DFT results

Formula	Symmetry	Functional	Lowest optical phonon frequency at Γ (imaginary shown as negative) [cm^-1]
Ag3Li3Ga2	P-6m2	MACE-MPA-0 (machine-learned potential)	36.48